| Compound | Space group | Case | Method | Remark | Result |
|---|---|---|---|---|---|
| BaCaTi2O6 | P4/mmm | -1.2% biaxial strain in the (110) plane | rigid-ion Morse (force field) | - | strain energy Es 3.981 meV/atom; mean in-plane stress (negative in compression) -4.454 GPa |
| CoNi₃Ge₂Si₂ | Pmm2, no. 25 | -2.4% uniaxial strain along [010] | r2SCAN meta-GGA | doubtful: the k-mesh, or the interpolation on it, may be too coarse | strain energy Es 0.161 meV/atom |
| AuBr | - | 2D sheet, +2% biaxial strain in its plane | GGA-PBE | - | strain energy Es 1.062 meV/atom; avg. in-plane σ2D (tension > 0) 0.190 N/m |
| Sb₂SSeTe | - | 2D sheet, +1.5% biaxial strain in its plane | GGA-PBE | - | strain energy Es 3.344 meV/atom; avg. in-plane σ2D (tension > 0) 1.229 N/m |
| AlN | - | -0.75% biaxial strain in the (0001) plane | GGA-PBEsol | - | strain energy Es 1.736 meV/atom; mean in-plane stress (negative in compression) -3.502 GPa |
| VHfS₂Se₂ | - | 2D sheet, +1% uniaxial strain along a shortest lattice vector | MACE-MPA-0 (machine-learned potential) | - | strain energy Es 0.680 meV/atom; 2D uniaxial stress σ (positive in tension) 0.600 N/m |
| ordered AlP₀.₅As₀.₅ | R3m, no. 160 | +1.2% biaxial strain in the (0001) plane | PET-MAD-S 1.6 (machine-learned potential) | - | strain energy Es 3.079 meV/atom; mean in-plane stress (negative in compression) 1.894 GPa |
| Ga₃V₃N₈ | P6̄, no. 174 | +1% biaxial strain in the (0001) plane | PET-OMAD-S (machine-learned potential) | - | strain energy Es 1.959 meV/atom; mean in-plane stress (negative in compression) 2.432 GPa |
| Sn2GeSi | P3m1 | +0.75% biaxial strain in the (0001) plane | DFT-LDA | - | strain energy Es 1.361 meV/atom; mean in-plane stress (negative in compression) 1.093 GPa |
| Ti3Ta2Al11 | P4mm | +1.2% uniaxial strain along [100] | PET-OMAD-S (machine-learned potential) | - | strain energy Es 0.992 meV/atom; uniaxial tensile stress (negative in compression) 1.646 GPa |
| Ce₂ZrO₆ | P3̄m1, no. 164 | +0.8% biaxial strain in the (0001) plane | CHGNet 0.3.0+D3(BJ) (machine-learned potential) | - | strain energy Es 1.364 meV/atom; mean in-plane stress (negative in compression) 1.996 GPa |
| TaPbSe2 | P-6m2 | +2.25% shear strain between [0001] and [1-100] | PET-MAD-S 1.6 (machine-learned potential) | - | strain energy Es 0.173 meV/atom; stress in shear 0.112 GPa |